Simulation summary

Crystal, Space group, Method, Result, measured
Al2STeSe, Cc, MACE-MPA-0 (machine-learned potential), shear modulus (Hill average) 19.42 GPa; Young's modulus (Hill average) 47.85 GPa; highest zone-centre vibration of the computed cell 450.6 cm⁻¹; energy of mixing from Al2SSe2 and Al2STe2 in the Imm2 structure 5.999 meV/atom; Poisson's ratio (Hill average) 0.232; longitudinal speed of sound in a polycrystal 3.960 km/s, -
YMn2Ge2, I4/mmm, BEEF-vdW, density of states within about 0.2 eV of the Fermi level 0.595 states/eV per atom; spin polarisation near the Fermi level -30.89 %; largest spin moment on one atom 2.222 μB, ordered moment = 2.95 μB (for Mn)
Ba2Zn4AlGaSn2, Amm2, DFT (PBEsol), lowest optical phonon at the zone centre (negative if imaginary) 36.98 cm⁻¹, -
Y4Te3Se4, C2/m, r2SCAN meta-GGA, volume 30.1 Å³/atom, -